Simulation summary

When the (100) surface plane of tetragonal CuMgSe$_4$Zn$_2$ (space group No. 121) (5.6 Å film) is calculated with r2SCAN, the DOS near E$_F$ (about ±0.2 eV) is 0.391 states/eV per atom.
When orthorhombic Fe$_2$Mn$_2$Ni$_5$Pd (space group No. 47) is calculated with SevenNet-l3i5 (machine-learned potential) (remark: doubtful: the cell and its end members may not have kept one structure), the alloy formation enthalpy from the Pmmm parent compounds Fe$_4$PdNi$_5$ and Mn$_4$PdNi$_5$ is 11.13 meV per atom.